First-principles data

tetragonal perovskite BaTiO3, Li-for-Ba substitution
functional: HSE
remark: the perfect host is probably unstable at 0 K; the host's gap is unsure; not checked against measurements
(+/−) level relative to the valence band maximum: 0.68 eV
(+/−) level's depth below the conduction band minimum: 2.67 eV